formula, space group, method, shortest distance from Ni to another atom [Å]
monoclinic NiHfGe, P2₁/m, DFT-r2SCAN, 2.396